Computed values

When a shorted parallel-plate capacitor made of (0001)-oriented WZ Al0.67Sc0.33N and (111)-oriented, titanium-terminated TiN electrodes (8 cation planes thick, ordered alloy with zigzag chains of the rarer cation, rock-salt TiN strained to fit the film, abrupt single-domain model, polarized from bottom to top, with one N vacancy in the outermost layer at the bottom interface, one per 55 Å², neutral cell, planes counted from the interface that the polarization points away from) is calculated with r2SCAN+rVV10 (remark: not checked against measurements; the electrode is strained by up to 5.6%), the density of states at the Fermi level in cation plane 7 is 0.0060 per eV per cation and the density of states at the Fermi level in cation plane 8 is 0.022 per eV per cation.
We ran RPBE ΔSCF on r2SCAN+rVV10 geometries on an N atom (bonded to 2 H and C, and to Ti of the surface) of intact adsorbed MeNH2 on bare C54-TiSi2(001) (coverage 0.64 per nm²) (remark: not checked against measurements; the thin slab distorts; the surface is metastable, as it has a lower form) and found that its core-level N 1s binding-energy shift (relative to N bonded to 2 H and C in gaseous MeNH2, after adding the adsorbate-free surface's work function) is -0.85 eV.
We ran PBEsol on HSE06 geometries on F on O's site next to N on O's site in monoclinic ZrO2 (P21/c) (charge -1, spin 1/2, on the O site with 4 Zr at a mean 2.21 Å and the O site with 3 Zr at a mean 2.09 Å, about C1 symmetry, nucleus: Zr with 6 O at 2.10 to 2.30 Å and 1 F at 2.18 Å, with the most spin) (remark: hardly checked against measurements for such a metal; much of the isotropic part may be the PAW potential's error; the isotropic part is numerically unsure by about 3 MHz; the orbital term is left out, and may be large; the isotropic part lacks core polarization) and found that its isotropic ⁹¹Zr hyperfine coupling a is 30.3 MHz.
We ran r2SCAN ΔSCF on r2SCAN+rVV10 geometries on a Br atom (in Br3Si; bonded to Si, and to Ti of the surface; one of 2 alike) of reacted SiBr4 (split into Br3Si (on Ti) and Br (on Ti)) on clean (100) surface of TiN (0.86 nm⁻² coverage) (remark: not checked against measurements; other products may be lower) and found that its core-level Br 3d5/2 binding-energy shift (relative to Br bonded to Si in gaseous SiBr4, after adding the adsorbate-free surface's work function) is -3.92 eV, its initial-state part of the Br 3d5/2 shift (relative to Br bonded to Si in gaseous SiBr4, after adding the adsorbate-free surface's work function) is -1.75 eV and its final-state (screening) part of the Br 3d5/2 shift (relative to Br bonded to Si in gaseous SiBr4, after adding the adsorbate-free surface's work function) is -2.17 eV.